Computed values

formula	symmetry	functional	remark	result
Pm$\bar{3}$m KMgF$_{3}$(100)/P2$_{1}$3 ZrOS(110), coincidence cell 3	-	r²SCAN+rVV10	-	work of separation 0.647 J/m²; shortest distance across 2.10 Å; interface dipole -1.03 eV
P6$_{4}$22 TaSi$_{2}$(10$\bar{1}$0)/P4$_{2}$/mnm SnO$_{2}$(100)	-	r²SCAN+rVV10	this method failed a lab check: work of separation	work of separation 3.16 J/m²
Fm$\bar{3}$m Al(100)/P4/nmm LaOCl(001) stack	-	r²SCAN+rVV10 with HSE06 band edges	this method failed a lab check: a barrier's change between two metals on one substrate	electron barrier 1.83 eV; hole barrier 3.77 eV
HfWC2	P63/mmc	revTPSS	-	volume 11.1 Å³ per atom
In$_{0.4375}$Ga$_{0.5625}$As–In$_{0.4375}$Al$_{0.5625}$P heterointerface, pseudomorphic on GaAs(001)	-	HSE06 + SOC	-	electron barrier from the first layer into the second 0.436 eV; hole barrier from the first layer into the second 0.956 eV; calculated first layer's gap 0.784 eV; calculated second layer's gap 2.18 eV
P4/mmm MnIr(112)/Fm$\bar{3}$m CaS(100)	-	r²SCAN+rVV10	-	shortest distance across 2.35 Å; interface dipole 1.44 eV
P$\bar{3}$m1 MgO$_{2}$H$_{2}$(0001)/P31c Si$_{3}$N$_{4}$(10$\bar{1}$0)	-	r²SCAN+rVV10	-	work of separation 1.67 J/m²; shortest distance across 1.01 Å; interface dipole -3.76 eV
Fm$\bar{3}$m K$_{2}$O(110)/Fm$\bar{3}$m BaS(100) heterojunction	-	r²SCAN+rVV10 with HSE06 band edges	-	valence offset (film less substrate) -0.0175 eV; conduction offset (film less substrate) 0.132 eV
Zn$_{0.3125}$Cd$_{0.6875}$Se–Zn$_{0.125}$Mg$_{0.875}$Se heterointerface, pseudomorphic on InP(001)	-	HSE06 + SOC	-	electron barrier from the first layer into the second 0.940 eV; hole barrier from the first layer into the second 0.800 eV; calculated first layer's gap 1.56 eV; calculated second layer's gap 3.30 eV
I4/mmm In(001)/P6$_{3}$mc GaN(10$\bar{1}$0) stack	-	r²SCAN+rVV10 with HSE06 band edges	this method failed a lab check: a barrier's change between two metals on one substrate	electron barrier 1.30 eV; hole barrier 1.90 eV
tetragonal Al$_{3}$Hf$_{6}$Sc$_{2}$Y	#123	r2SCAN meta-GGA	-	shear modulus 58 GPa; Young's modulus 144 GPa
monolayer ZrS2 on Pt(111)	-	r²SCAN+rVV10 with HSE06 band edges	this method failed a lab check: a barrier's change between two contacts, against spectra	electron barrier 0.758 eV; hole barrier 1.23 eV
P-3m1 MgCl2(0001) on R-3m CsICl2(11-20), fit 3	-	r²SCAN+rVV10 with HSE06 band edges	-	valence offset (film less substrate) -2.52 eV; conduction offset (film less substrate) 1.27 eV
R$\bar{3}$c AlF$_{3}$(01$\bar{1}$2)/Pbca HfO$_{2}$(001) heterojunction	-	r²SCAN+rVV10 with HSE06 band edges	-	valence offset (film less substrate) -3.32 eV; conduction offset (film less substrate) 1.42 eV
Fm$\bar{3}$m Yb(100)/Fm$\bar{3}$m SrO(100)	-	r²SCAN+rVV10	this method failed a lab check: work of separation	work of separation 1.23 J/m²
C2/m Y$_{2}$Si$_{2}$O$_{7}$(110)/R$\bar{3}$m KHoS$_{2}$(0001)	-	r²SCAN+rVV10	-	work of separation 0.329 J/m²; shortest distance across 2.69 Å; interface dipole 1.03 eV
Imm2 Cu2SnTe3(010) on R-3 Ba2BiSbO6(10-14)	-	r²SCAN+rVV10 with HSE06 band edges	this method failed a lab check: a barrier's change between two metals on one substrate	electron barrier 0.820 eV; hole barrier 1.88 eV
P$\bar{3}$m1 CaCd$_{2}$P$_{2}$(10$\bar{1}$1)/P2$_{1}$3 ZrOS(100) heterojunction	-	r²SCAN+rVV10 with HSE06 band edges	-	valence offset (film less substrate) 1.77 eV; conduction offset (film less substrate) -0.0903 eV
Fd$\bar{3}$m MgAl$_{2}$O$_{4}$(110)/F$\bar{4}$3m InP(110) heterojunction	-	r²SCAN+rVV10 with HSE06 band edges	-	valence offset (film less substrate) -3.41 eV; conduction offset (film less substrate) 2.48 eV
R-3c Al2O3(0001) on P63/mmc MoS2(0001), fit 2	-	r²SCAN+rVV10 with HSE06 band edges	-	valence offset (film less substrate) -1.51 eV; conduction offset (film less substrate) 5.24 eV
R$\bar{3}$m KNdTe$_{2}$(10$\bar{1}$4)/R$\bar{3}$m KErTe$_{2}$(10$\bar{1}$4) heterojunction	-	r²SCAN+rVV10 with HSE06 band edges	4f levels left out	valence offset (film less substrate) -0.217 eV; conduction offset (film less substrate) -0.274 eV
Fm-3m ZrN(100) on Fm-3m LiF(100)	-	r²SCAN+rVV10 with HSE06 band edges	this method failed a lab check: a barrier's change between two metals on one substrate	electron barrier 4.15 eV; hole barrier 7.69 eV
Fm$\bar{3}$m CaF$_{2}$(110)/Pnma CaSnO$_{3}$(010), coincidence cell 2	-	r²SCAN+rVV10	-	work of separation 1.15 J/m²; shortest distance across 2.08 Å; interface dipole -1.26 eV
monoclinic BiGaHf$_{2}$O$_{8}$	#3	r2SCAN meta-GGA	-	energy of formation -2.54 eV per atom